Computed values

r2SCAN+D3(BJ) predicts that a substitutional Cu impurity at the Zn site (Cu_Zn) (site 4 of 5) in Mg3Zn5S5Se3 (space group Pm, no. 6) (1 in every 10 substituted) (remark: doubtful: it includes the strain energy of another functional's geometry) has a substitution energy of 1.81 eV.
MACE-MPA-0 (machine-learned potential) predicts that Br substituting for Cl in Cs2NaTbCl6 (space group Fm-3m) (1 in 18) has a substitution energy of 0.47 eV.
r2SCAN gives a substitutional Mo impurity at the Fe site (Mo_Fe) in MnFe3Si4 (space group R3, no. 146) (1 in every 12 substituted) (remark: doubtful) a substitution energy of 0.48 eV.
LDA gives a substitutional Ag impurity at the Mg site (Ag_Mg) in MgSc2SnO6 (space group R3, no. 146) (1 in every 4 substituted) (remark: doubtful: it includes the strain energy of another functional's geometry) a substitution energy of 6.80 eV.
PBEsol gives Zr substituting for Ti in Hf3TiAl8 (space group R3m) (1 in 4) a substitution energy of -0.66 eV.
PET-OMat-S (machine-learned potential) predicts that a substitutional Sb impurity at the Zr site (Sb_Zr) in rock salt zirconium carbide (space group Fm-3m, no. 225) (1 in every 16 substituted) has a substitution energy of 6.07 eV.
r2SCAN+SOC gives a substitutional Au impurity at the Cu site (Au_Cu) in AgCuNiSn (space group Ama2, no. 40) (1 in every 8 substituted) (remark: doubtful: it includes the strain energy of another functional's geometry) a substitution energy of 0.05 eV.
r2SCAN gives a substitutional As impurity at the Ge site (As_Ge) (4-fold site) in La2Ni4AgGe3 (space group C222, no. 21) (1 in every 9 substituted) a substitution energy of -0.72 eV.